{"compound": "LaInO3/BaZr0.25Ti0.75O3 on Ba0.5Pb0.5SnO3(001)", "method": "a dielectric-dependent hybrid + SOC", "E_v(LaInO3) - E_v(BaZr0.25Ti0.75O3) [eV]": -0.046, "theoretical bandgap of LaInO3 [eV]": 4.824, "theoretical bandgap of BaZr0.25Ti0.75O3 [eV]": 3.325}
{"compound": "SrGeO3/KTaO3 heterojunction on a (001) SrTiO3 substrate", "method": "a dielectric-dependent hybrid + SOC", "E_v(SrGeO3) - E_v(KTaO3) [eV]": 0.444, "theoretical bandgap of SrGeO3 [eV]": 2.206, "theoretical bandgap of KTaO3 [eV]": 3.854}
{"compound": "Ca0.5Pb0.5HfO3/SrTiO3 heterojunction on a (001) GdScO3 substrate", "method": "a dielectric-dependent hybrid + SOC", "E_v(Ca0.5Pb0.5HfO3) - E_v(SrTiO3) [eV]": 0.806, "theoretical bandgap of Ca0.5Pb0.5HfO3 [eV]": 4.280, "theoretical bandgap of SrTiO3 [eV]": 3.403}
{"compound": "β-(Al0.25Ga0.75)2O3/β-Al0.25In0.25Ga1.5O3 heterojunction on a (−201) β-Al0.25In0.25Ga1.5O3 substrate", "method": "a dielectric-dependent hybrid + SOC", "remark": "this method failed a lab check: barrier for holes", "E_v(β-(Al0.25Ga0.75)2O3) - E_v(β-Al0.25In0.25Ga1.5O3) [eV]": -0.054}
{"compound": "NaNbO3/AgNbO3 on AgNbO3(001)", "method": "a dielectric-dependent hybrid + SOC", "E_v(NaNbO3) - E_v(AgNbO3) [eV]": -0.817, "theoretical bandgap of NaNbO3 [eV]": 3.392, "theoretical bandgap of AgNbO3 [eV]": 2.263}
{"compound": "β-Al0.5In0.25Ga1.25O3/β-(Al0.375Ga0.625)2O3 heterojunction on a (−201) β-Ga2O3 substrate", "method": "a dielectric-dependent hybrid + SOC", "remark": "this method failed a lab check: barrier for holes", "E_v(β-Al0.5In0.25Ga1.25O3) - E_v(β-(Al0.375Ga0.625)2O3) [eV]": 0.268}
{"compound": "HgMgS (Hg fraction 0.3125)/GaAs heterojunction on a (110) GaAs substrate", "method": "HSE06 + SOC", "E_v(Hg0.3125Mg0.6875S) - E_v(GaAs) [eV]": -1.594, "theoretical bandgap of Hg0.3125Mg0.6875S [eV]": 2.590, "theoretical bandgap of GaAs [eV]": 1.304}
{"compound": "CaZrO3/Sr0.5Pb0.5Sn0.5Ti0.5O3 on CaZrO3(001)", "method": "a dielectric-dependent hybrid + SOC", "E_v(CaZrO3) - E_v(Sr0.5Pb0.5Sn0.5Ti0.5O3) [eV]": -1.134, "theoretical bandgap of CaZrO3 [eV]": 6.155, "theoretical bandgap of Sr0.5Pb0.5Sn0.5Ti0.5O3 [eV]": 3.810}
{"compound": "Ba0.5Ca0.5ZrO3/SrHf0.5Ti0.5O3 heterojunction on a (001) SrHf0.5Ti0.5O3 substrate", "method": "a dielectric-dependent hybrid + SOC", "E_v(Ba0.5Ca0.5ZrO3) - E_v(SrHf0.5Ti0.5O3) [eV]": -0.284, "theoretical bandgap of Ba0.5Ca0.5ZrO3 [eV]": 5.480, "theoretical bandgap of SrHf0.5Ti0.5O3 [eV]": 4.728}
{"compound": "β-Al0.75In0.25GaO3/β-(Al0.25Ga0.75)2O3 heterojunction on a (001) β-Al0.75In0.25GaO3 substrate", "method": "a dielectric-dependent hybrid + SOC", "remark": "this method failed a lab check: barrier for holes", "E_v(β-Al0.75In0.25GaO3) - E_v(β-(Al0.25Ga0.75)2O3) [eV]": -0.053}
{"compound": "PbHfO3/CaZrO3 heterojunction on a (001) PbHfO3 substrate", "method": "a dielectric-dependent hybrid + SOC", "E_v(PbHfO3) - E_v(CaZrO3) [eV]": 1.128, "theoretical bandgap of PbHfO3 [eV]": 3.484, "theoretical bandgap of CaZrO3 [eV]": 5.979}
{"compound": "Sr0.5Ca0.5Zr0.25Ti0.75O3/KTa0.5Sb0.5O3 on Sr0.5Ca0.5Zr0.25Ti0.75O3(001)", "method": "a dielectric-dependent hybrid + SOC", "E_v(Sr0.5Ca0.5Zr0.25Ti0.75O3) - E_v(KTa0.5Sb0.5O3) [eV]": 0.675, "theoretical bandgap of Sr0.5Ca0.5Zr0.25Ti0.75O3 [eV]": 3.859, "theoretical bandgap of KTa0.5Sb0.5O3 [eV]": 5.453}
{"compound": "Cd0.625Mg0.375S0.75Te0.25/InAsP (P fraction 0.5) heterojunction on a (110) InP substrate", "method": "HSE06 + SOC", "E_v(Cd0.625Mg0.375S0.75Te0.25) - E_v(InAs0.5P0.5) [eV]": -0.731, "theoretical bandgap of Cd0.625Mg0.375S0.75Te0.25 [eV]": 1.887, "theoretical bandgap of InAs0.5P0.5 [eV]": 0.860}
{"compound": "GaAsSb (Sb fraction 0.4375)/CdSSe (Se fraction 0.3125) heterojunction on a (110) GaP0.375Sb0.625 substrate", "method": "HSE06 + SOC", "E_v(GaAs0.5625Sb0.4375) - E_v(CdS0.6875Se0.3125) [eV]": 1.493, "theoretical bandgap of GaAs0.5625Sb0.4375 [eV]": 0.734, "theoretical bandgap of CdS0.6875Se0.3125 [eV]": 1.792}
{"compound": "KNbO3/Ba0.5Pb0.5Zr0.75Ti0.25O3 on KNbO3(001)", "method": "a dielectric-dependent hybrid + SOC", "E_v(KNbO3) - E_v(Ba0.5Pb0.5Zr0.75Ti0.25O3) [eV]": -0.661, "theoretical bandgap of KNbO3 [eV]": 2.889, "theoretical bandgap of Ba0.5Pb0.5Zr0.75Ti0.25O3 [eV]": 3.531}
{"compound": "In0.0625Al0.625Ga0.3125N/GaN heterojunction on a (0001) GaN substrate", "method": "HSE06 + SOC", "remark": "this method failed a lab check: barrier for holes", "E_v(In0.0625Al0.625Ga0.3125N) - E_v(GaN) [eV]": -0.430}